| formula | space group | system | theory | remark | result |
|---|---|---|---|---|---|
| gas-phase dissociation W(CO)4(SMe2) → W(CO)4 + Me2S | - | - | PBE0-D3(BJ)//ωB97X-D3(BJ) | not checked against measurements | BDE at 0 K 1.77 eV |
| Mo adatom on Nb(100) | - | - | RPBE | the same calculation in r2SCAN+rVV10 missed its lab check on barriers; the saddle is unconfirmed | adatom migration barrier for hopping in the most favourable direction 1.237 eV |
| HfO2 | Pca21 | Cu at the Hf position | DD-RSH-CAM | this charge state isn't settled | nearest-neighbour Cu–O distance, charge state +5 1.76 Å; Cu dopant offset from the lattice site at q = +5 1.08 Å |
| Ge(100)-(2×1):Cl with one Cl on each dimer atom | - | etch step (*Ge)2GeCl2 + Cl(g) → (*Ge)GeCl3 + *Ge• (Cl• breaking the Ge-Ge back bond; once the site has reacted with 1 Cl2), 1.28 nm² cell | HSE06-D3(BJ)//r2SCAN+rVV10 with a ωB97M-V cluster correction | r2SCAN+rVV10 missed its lab check on barriers; includes the strain of a crowded layer; semilocal DFT tends to lower or remove radicals' barriers; the path was followed in a higher electronic state | activation energy E_a, referenced to the adsorbed state 0.22 eV; reverse barrier 2.24 eV |
| Al(iPr-amd)Cl2 adsorbed on Al-terminated θ-CuAl2(001) | - | iPr-amd: N,N'-diisopropylacetamidinate | r2SCAN+rVV10//rev-vdW-DF2 | the same calculation in rev-vdW-DF2 missed its lab check on binding energies | ΔG of adsorption at 200 °C and a pressure of 10 Pa, harmonic adsorbate model 0.25 eV; ΔG of adsorption at 300 °C and a pressure of 10 Pa, harmonic adsorbate model 0.62 eV; ΔG of adsorption at 400 °C and a pressure of 10 Pa, harmonic adsorbate model 0.98 eV |
| pristine aluminum (111) substrate | - | Mo atom (in Cl3Mo; bonded to 3 Cl, and to 7 Al of the surface) of the adsorbed product of the step MoCl4* → MoCl3* + Cl* (earlier: MoCl5 dissociates at its bond to Cl), coverage 0.91 per nm² | RPBE ΔSCF on r2SCAN+rVV10 geometries | not checked against measurements; the product may have lower forms; less sure for a transition metal in a compound | Mo 3d5/2 chemical shift ΔE_B referenced to Mo with 6 C neighbours in hexacarbonylmolybdenum vapour after adding the work function of the surface without the adsorbate -3.41 eV |
| RhF5 | P21/c | - | rev-vdW-DF2 | not checked against measurements; open d shells are described poorly without a U | Gibbs formation energy at 200 °C under 1 bar F2, from solid Rh, harmonic phonons -1.083 eV per atom; Gibbs formation energy at 300 °C under 1 bar F2, from solid Rh, harmonic phonons -1.019 eV per atom; Gibbs formation energy at 400 °C under 1 bar F2, from solid Rh, harmonic phonons -0.956 eV per atom |
| adsorbate-free hexagonal La2O3(0001) surface | - | reaction La(HCOO)* + HCOOH(g) → La(HCOO)2* + H* (on O) at a top La atom (originally bonded to 6 O), 1.20 nm² cell | r2SCAN+rVV10 | not checked against measurements | ligand-uptake reaction energy -2.22 eV |
| amorphous In-Ga-Zn oxide (In:Ga:Zn = 5:1:3) | - | In atom (bonded to 6 O; 3.35 Å from the defect) at an O vacancy (charge +2; the missing O was bonded to 1 In, 1 Ga and 2 Zn; nearest metals Zn at 2.0 Å, Zn at 2.3 Å, In at 2.6 Å, Ga at 2.9 Å and Ga at 3.2 Å) | LAK on r2SCAN geometries | such values missed their lab check, which had only other elements; a learned potential made the glass; includes a lasting rearrangement of the glass | ¹¹⁵In nuclear quadrupole coupling constant (C_Q) -208 MHz |
| V_Hf center (V = vanadium) in free-standing monolayer HfS2 (1T polytype) | - | - | dielectric-dependent range-separated hybrid r2SCAN | such values missed their lab check | charge-state transition level (0/-1) referenced to the VBM 1.15 eV; charge-state transition level (0/-1) under the CBM 1.91 eV; defect level ε(0/-1) with respect to the vacuum level -6.35 eV; charge-state transition level (-1/-2) referenced to the VBM 2.56 eV; charge-state transition level (-1/-2) under the CBM 0.49 eV; defect level ε(-1/-2) with respect to the vacuum level -4.93 eV |
| gas-phase reaction Zn(NMe2)(OiPr) → Zn(OiPr) + NMe2 | - | - | a collision-limit estimate on PBE0-D3(BJ) | not checked against measurements | log10 of an upper bound on the high-pressure rate constant in s⁻¹ at 200 °C -10.3; log10 of an upper bound on the high-pressure rate constant in s⁻¹ at 300 °C -5.2; log10 of an upper bound on the high-pressure rate constant in s⁻¹ at 400 °C -1.6 |
| polar Pca2₁ HfO2 with cation-site Sc and anion-site F fractions of 3.12% and 1.56% respectively | - | stress-free, one quasi-random Hf31ScO63F cell | DFT-r2SCAN | - | ⟨ε^S⟩, static relative permittivity 21.4; clamped static relative permittivity along a (long axis) 19.0; low-frequency dielectric constant along [010], clamped cell 23.1; ε_33^S (static, polar axis c) 21.9 |
| aqueous cleavage of the Si-H bond of Si-H on the dimer of a nine-atom cage cut from Si(100) and capped with H (a cluster model of silicon) by HF2⁻ | - | 3 further explicit waters, etchant at 1 mol/L, associative path | r2SCAN-D4/SMD//B3LYP-D4 | this method missed its lab check | ΔG‡(25 °C, largest rise from reactants or any earlier minimum) 96.3 kJ/mol; log10 k (Eyring, per bond, k in s⁻¹, 25 °C, 1 M etchant) -4.1 |
| Σ43 (761)[-111] symmetric tilt grain boundary in bcc W | - | - | RPBE | not checked against measurements | work of separation 4.51 J m⁻² |
| reaction Ir(acac)3(g) + 15/2 H2(g) → Ir(s) + 6 CO(g) + 9 CH4(g) | - | acac: acetylacetonate | RPBE//rev-vdW-DF2 | this method missed its lab check, putting depositions too far uphill | reaction energy without zero-point or thermal corrections -3.91 eV; reaction Gibbs energy at 200 °C with all gaseous species at partial pressures of 1 bar -9.07 eV; reaction Gibbs energy at 300 °C with all gaseous species at partial pressures of 1 bar -10.21 eV; reaction Gibbs energy at 400 °C with all gaseous species at partial pressures of 1 bar -11.31 eV |
| gaseous ZrH3 | - | name: zirconium trihydride | B2GP-PLYP-D3(BJ)//ωB97X-D3(BJ) | not checked against measurements | IE_v 7.70 eV; adiabatic ionization energy (AIE) 7.44 eV; vertical electron affinity 0.44 eV |
| clean Si(001)-(2×1) surface | - | band of the Si-Si stretch of SiH2 bonded to C and Si (mixed with the motion of the slab's own bonds; one mode per cell) at the reacting site after the step SiH3CH3(g) → SiH2CH3* + H* (at the two atoms of one dimer (bare Si and bare Si)), 2.4 nm² cell | DFT-PBEsol | the product may have lower forms | mean bond distance of the stretching bonds 2.343 Å |
| single gas-phase pair of neutral Ca and Zr atoms | - | lowest electronic state found, relative to the separate atoms | scalar-relativistic CCSD(T) | not checked against measurements | E_int at R = 0.4 Å 2721.0 eV; E_int at R = 0.45 Å 1936.7 eV; E_int at R = 0.5 Å 1425.7 eV; E_int at R = 0.6 Å 832.4 eV; E_int at R = 0.7 Å 512.7 eV; E_int at R = 0.8 Å 322.6 eV |
| amorphous Al2O3 with 7.2×10¹⁴ OH/cm² | - | reaction C4H11OSi* + H* → C4H12OSi at a full inhibitor layer of butylsilane (bound by SiH3(nBu) + H* → SiC4H11* + H2; 2.7 per nm²), 1.11 nm² cell | ωB97M-V//r2SCAN+rVV10 | r2SCAN+rVV10 missed its lab check on layers' densities and losses; one patch of a glass that a learned potential made; the reference surface relaxed to a lower form; the slab has a lower form | activation energy (E_act) 0.56 eV; reaction energy excluding product desorption 0.33 eV; reaction energy including product desorption 1.81 eV; product desorption energy 1.49 eV |
| clean C54-TiSi2(001) slab | - | F atom (bonded to Ti of the surface; one of 2 alike) of reacted NF3 (split into N (on Si and Ti), F (on Si) and 2 × F (on Ti)), coverage 0.64 per nm² | PBEsol ΔSCF on r2SCAN+rVV10 geometries | not checked against measurements; the thin slab distorts; the surface is metastable, as it has a lower form; other products may be lower | F 1s binding energy plus the adsorbate-free surface's work function minus the 1s binding energy of F bonded to N in gaseous NF3 -7.18 eV |
| BN | F-43m | Si at the N position | DD-RSH-CAM | this charge state isn't settled | nearest-neighbour Si–B distance, charge state +3 1.82 Å; Si dopant offset from the lattice site at q = +3 0.09 Å; nearest-neighbour Si–B distance, charge state +2 1.88 Å; Si dopant offset from the lattice site at q = +2 0.00 Å; nearest-neighbour Si–B distance, charge state +1 1.81 Å; Si dopant offset from the lattice site at q = +1 0.04 Å |
| amorphous InGaZnO4 | - | Ga atom (bonded to 6 O; 2.42 Å from the defect) at interstitial H (charge +1; as a hydroxyl; nearest metals In at 2.3 Å, Ga at 2.4 Å, In at 2.5 Å, Ga at 2.6 Å and Ga at 2.9 Å) | HSE06 on r2SCAN geometries | such values missed their lab check; a learned potential made the glass | ⁷¹Ga quadrupolar coupling constant C_Q 6.6 MHz |
| β-SiC | - | Cu at the Si position, in its lowest form at each charge | DFT-r2SCAN | not checked against measurements | Ω_rel at q = 0 3.1 Å3; biaxial strain coefficient of the formation energy, (001) plane, tensile strain positive, charge state q = 0 -59 meV/%; strain derivative of the defect formation energy under uniaxial tension along [110], charge state 0 -31 meV/% |
| the reaction N2H4* → NH2NH* + H* on Ru(0001) precovered with 11.8 O per nm² | - | 1.02 nm² cell | rev-vdW-DF2 | this method missed its lab check on clean surfaces' barriers | forward barrier E_a,fwd, referenced to the adsorbed reactant 1.50 eV; reverse activation barrier from the separately adsorbed products 1.42 eV; difference in gas-referenced transition-state energy between the covered and clean surfaces (covered − clean) 0.94 eV |
| amorphous-phase Si3N4 | - | one He atom, at one cell's bottleneck, in a ring of 4 Si and 4 N atoms, centred 1.62 Å from the nearest atom of the undisturbed glass, closest contact He to Si 1.78 Å | rev-vdW-DF2 on r2SCAN+rVV10 geometries | not checked against measurements; a learned potential made the glass | percolation barrier for permeation through the glass, measured from the free gas 2.39 eV; overall diffusion barrier along the optimal minimum-energy path (MEP) through the glass, referenced to the lowest-energy site 2.07 eV |
| amorphous Nb2O5 | - | reaction Nb-O + H2O → Nb-OH + H-O of one molecule with one Nb-O bond, at one 1.91 Å bond picked as typical, with the attacked Nb bonded to 5 O, and the leaving O to 2 Nb at an angle of 151° to the bond, at the transition state | r2SCAN+rVV10 | a learned potential made the glass; other bonds change too; the attacked bond doesn't fully break | imaginary frequency ν‡ with the rest of the glass network frozen 438 cm-1; Nb(attacked)–O(leaving) distance 2.17 Å; Nb–O_mol distance at the attacked Nb 2.17 Å; separation of the migrating hydrogen from the molecule-derived oxygen 1.17 Å; r(leaving O···transferred H) 1.23 Å |
| Si dangling bond (backed by three O) with added H near the interface of nitrided SiO2 on Si(001) | - | 5.9 Å into the amorphous SiO2 from interface 1 | DFT-HSE06 | one site in one model; a lower structure may be missing; this method missed its lab check | passivation energy E_pass vs. molecular H2 (E_F = E_v + E_g/2 of Si, exothermic if negative) -1.84 eV |
| amorphous indium gallium zinc oxide with an atomic ratio of In:Ga:Zn = 1:3:6 | - | Zn atom (neighbours O at 1.84, 1.91 and 1.95 Å; nearest metal Zn at 2.90 Å; 2.45 Å from the defect) at an O vacancy (charge +2; the missing O was bonded to 1 In, 1 Ga and 1 Zn; nearest metals Ga at 2.3 Å, Zn at 2.4 Å, In at 2.5 Å, Ga at 2.7 Å and Zn at 3.2 Å) | DFT-r2SCAN | such values missed their lab check; a learned potential made the glass | ⁶⁷Zn quadrupolar coupling constant C_Q 47.8 MHz; electric field gradient asymmetry parameter 0.61 |
| dissociation of adsorbed H2 into 2 adsorbed H atoms on Rh(111) at a Cl precoverage of 4.0 nm⁻² | - | 1.01 nm² cell | RPBE//rev-vdW-DF2 | - | forward barrier E_a,fwd, referenced to the adsorbed reactant 0.06 eV; reverse activation barrier from the separately adsorbed products 0.37 eV; saddle-point energy with respect to the gaseous reactant 0.04 eV; difference in gas-referenced transition-state energy between the covered and clean surfaces (covered − clean) 0.24 eV |
| a free-standing (100) film of 6 cation layers cut from polar orthorhombic (Pca21) ZrO2 | - | polar axis c, with 4 H2O taken up on each face per 26 Å² cell | r2SCAN+rVV10 | not checked against measurements; some molecules are loosely bound and turn easily; sensitive to the arrangement of H | mean Bader charge of H2O bound to no cations (at the face with the higher vacuum level) 0.00 e; mean d(cation–H2O) for H2O bonded to 1 cation on the face with higher E_vac 2.33 Å; mean QTAIM charge of H2O bonded to 1 cation at the surface with the higher vacuum energy level 0.00 e |
| hydroxylated α-cristobalite SiO2(101) (single silanols, 4.9 OH/nm²) | - | intact adsorbed AlMe2(OiPr), coverage 0.61 per nm² | r2SCAN on r2SCAN+rVV10 geometries | - | change in the vacuum energy level from the adsorbate-free to the adsorbate-covered surface -0.14 eV |
| monoclinic NbTe2 | C2/m | r2SCAN structure, axes b < c < a | r2SCAN with spin–orbit coupling + Boltzmann transport with a constant relaxation time | the same calculation in r2SCAN missed its lab check on Hall coefficients for a constant mean free path; without dispersion, so weakly bound layers or chains may lie too far apart; so anisotropic that a polycrystal's value can lie far from the mean | ordinary ⟨R_H⟩ (295 K, B → 0, orientation average) 10.4 ×10⁻¹⁰ m³/C |